First-principles data

crystal  symmetry  case  lab value  theory  remark  IP [eV]
Na3As-type trisodium antimonide (0001)  -  14.2 Å film  Na3Sb (P63/mmc): ionisation energy 3.1 eV (film, photoelectric threshold energy, photoemission threshold)  DFT (r2SCAN)  -  2.90
NiSnAs2 (11-20)  R3m  6.0 Å film  -  DFT (PBE)  -  4.52
GaAlNAs (11-20)  R3m  7.1 Å film  -  DFT (PBE)  -  4.85
SnO (stannous oxide)  Pmn2_1  two-dimensional (2D) nanosheet, 1 layer  SnO (P4/nmm): ionisation energy 4.65 eV (film, p-type, measured in air, photoelectron spectroscopy in air)  rev-vdW-DF2  -  5.59
Al5AsSb4  R3m  (11-20) surface, 4.3 Å film  -  DFT (PBE)  -  5.28
KYF4 (potassium yttrium tetrafluoride)  -  (11-20)-oriented slab, about 8 Å thick (on the ordered crystal's own axes)  -  HSE06@PBE  -  9.43
SrZnO2 (strontium zincate)  Pnma  (001) surface, 16.9 Å film  -  DFT (PBEsol)  -  5.34
GaAl2P2N (100)  Imm2  7.2 Å film  -  DFT (PBEsol)  -  5.22
AlBNP (11-20)  P3m1  4.8 Å film  -  DFT (PBE)  -  5.41
LiC  Immm  (100) surface, 10.9 Å film  -  DFT (r2SCAN)  -  6.27
Bi2InSbS2Te4  -  Zr dopant on a Bi site (Zr_Bi) (site 2 of 2) in a sheet, 1 in 4  -  DFT (r2SCAN)  doubtful  4.96
HfZrSnSe2S4  -  two-dimensional (2D) nanosheet  -  DFT (r2SCAN)  doubtful  6.36
MgCdZn2O4 (11-20)  P3m1  8.4 Å film  -  DFT (PBE)  -  5.80
orthorhombic perovskite magnesium metagermanate (001)  -  5.0 Å film  -  WC  -  6.17
γ-GaSe  R3m  sheet, 3 layers  GaSe (phase not stated): ionisation energy 5.4 eV  r2SCAN+rVV10  doubtful  5.59
H2CdO2  P-3m1  two-dimensional (2D) nanosheet, 1 layer  -  PBE+D3(BJ)  -  4.47
Sb2Se2Te  R3m  two-dimensional (2D) nanosheet, 1 layer  -  DFT (LDA)  doubtful  5.19
MoSe2 (molybdenum(IV) selenide)  -  two-dimensional (2D) nanosheet  -  DFT (PBEsol)  -  5.36
Sn4GeSeTe4 (11-20)  R3m  8.7 Å film  -  WC  -  4.67
low cristobalite (silicon dioxide)  -  (001) surface, 7.1 Å film  SiO2 (amorphous): ionisation energy 9.4 eV  DFT (PBE)  -  8.14
Zn5S4Se (010)  Cm  7.7 Å film  -  DFT (PBEsol)  -  5.97
Hf2SnS6  -  sheet  -  RPBE  -  6.45
LuNbO4 (lutetium orthoniobate)  I4_1/amd  (110) surface, 7.6 Å film  -  DFT (PBEsol)  -  7.42
rock-salt LiCl  Fm-3m  (001) surface, 12.9 Å film  -  DFT (PBE)  -  7.09